1. NbNi2Zn intermetallic in Fm-3m: DFT (r2SCAN) density 8.86 g/cm^3, E_compound − E_competing phases 33 meV atom⁻¹, atomization energy per atom 4.53 eV atom⁻¹
2. YSc2Zr intermetallic in R-3m: DFT-PBEsol density 4.54 g/cm^3, E_compound − E_competing phases 73 meV atom⁻¹, density of states at the Fermi energy 1.71 per eV per atom
3. Pt3B2S6 in P6/m: DFT (r2SCAN) density 5.13 g/cm^3, E_compound − E_competing phases 150 meV atom⁻¹, atomization energy per atom 4.66 eV atom⁻¹
4. Ca2MgIrO6 in P21/c: DFT (r2SCAN) density 5.70 g/cm^3, E_compound − E_competing phases -42 meV atom⁻¹, atomization energy per atom 5.31 eV atom⁻¹
5. LaTe2S in Cmcm: r2SCAN+rVV10 density 6.17 g/cm^3, E_compound − E_competing phases -21 meV atom⁻¹, atomization energy per atom 4.58 eV atom⁻¹, density of states at the Fermi energy 0.16 per eV per atom
6. Ti2WB2C2 in R-3m: DFT (r2SCAN) density 8.11 g/cm^3, E_compound − E_competing phases 109 meV atom⁻¹, atomization energy per atom 7.14 eV atom⁻¹, density of states at the Fermi energy 0.23 per eV per atom
7. Ag2CdSnSe4 (silver cadmium tin selenide) in P2/m: DFT (r2SCAN) density 7.06 g/cm^3, E_compound − E_competing phases 65 meV atom⁻¹, atomization energy per atom 2.88 eV atom⁻¹, density of states at the Fermi energy 0.41 per eV per atom [lab value: Ag2CdSnSe4 (orthorhombic, Cmc21): density 5.821 g/cm³ (calculated from X-ray lattice parameters)]
8. Fe3CoSi4 (iron cobalt silicide) in P3_1: DFT (r2SCAN) density 6.51 g/cm^3, E_compound − E_competing phases 2 meV atom⁻¹, atomization energy per atom 5.01 eV atom⁻¹, density of states at the Fermi energy 0.16 per eV per atom
9. Ca3Cu5O8 (calcium copper oxide) in P4/mmm: r2SCAN+U density 4.98 g/cm^3
10. Ba3LaLu2ScO9 in R3: DFT (r2SCAN) density 6.85 g/cm^3, E_compound − E_competing phases 25 meV atom⁻¹, atomization energy per atom 6.47 eV atom⁻¹
11. Nb3As (niobium arsenide) in Pm-3n: r2SCAN+rVV10 density 8.79 g/cm^3, atomization energy per atom 6.27 eV atom⁻¹, density of states at the Fermi energy 0.353 per eV per atom
12. NaCuInAlTe4 in I-4: r2SCAN+rVV10 density 4.84 g/cm^3, E_compound − E_competing phases 50 meV atom⁻¹, atomization energy per atom 3.23 eV atom⁻¹
13. ZrNb2C3 (zirconium niobium carbide) in P4/nmm: DFT (r2SCAN) density 7.33 g/cm^3, atomization energy per atom 7.64 eV atom⁻¹, density of states at the Fermi energy 0.31 per eV per atom
14. Cu3CoAl2O6 in C2/m: DFT (r2SCAN) density 5.62 g/cm^3, E_compound − E_competing phases -4 meV atom⁻¹, atomization energy per atom 5.29 eV atom⁻¹
15. RbB4N4 in P-6m2: r2SCAN+rVV10 density 1.90 g/cm^3, E_compound − E_competing phases 18 meV atom⁻¹, atomization energy per atom 6.26 eV atom⁻¹, density of states at the Fermi energy 0.10 per eV per atom
16. ordered Ge0.75Si0.25O2 in P-4: DFT (r2SCAN) density 3.32 g/cm^3, E_compound − E_competing phases 76 meV atom⁻¹, atomization energy per atom 5.26 eV atom⁻¹
17. LaGdTi2O7 (lanthanum gadolinium titanium oxide) in P2_1: r2SCAN+U density 6.15 g/cm^3, E_compound − E_competing phases -3 meV atom⁻¹
18. NaSc(SeO3)2 in P-3: r2SCAN+rVV10 density 3.51 g/cm^3, E_compound − E_competing phases 84 meV atom⁻¹, atomization energy per atom 4.60 eV atom⁻¹
19. Mg3B4O in R-3m: DFT (r2SCAN) density 2.87 g/cm^3, E_compound − E_competing phases 51 meV atom⁻¹, atomization energy per atom 4.92 eV atom⁻¹, density of states at the Fermi energy 0.17 per eV per atom
20. Ta3Be2GaC (tantalum beryllium gallium carbide) in P3m1: DFT (r2SCAN) density 11.12 g/cm^3, E_compound − E_competing phases 311 meV atom⁻¹, atomization energy per atom 6.15 eV atom⁻¹, density of states at the Fermi energy 0.31 per eV per atom
21. Pd2AgSi3Sb2P6 in I-42m: DFT-PBEsol density 5.31 g/cm^3, E_compound − E_competing phases 77 meV atom⁻¹, density of states at the Fermi energy 0.05 per eV per atom
22. half-Heusler MgPtSb: DFT (r2SCAN) density 9.09 g/cm^3, E_compound − E_competing phases -101 meV atom⁻¹, atomization energy per atom 4.10 eV atom⁻¹, density of states at the Fermi energy 0.40 per eV per atom
23. BiAu2SbTe2 in Cc: r2SCAN+rVV10 density 9.76 g/cm^3, atomization energy per atom 3.12 eV atom⁻¹
24. Sr2Sb2O5 in P2_1/m: DFT (r2SCAN) density 5.03 g/cm^3, E_compound − E_competing phases -49 meV atom⁻¹, atomization energy per atom 4.85 eV atom⁻¹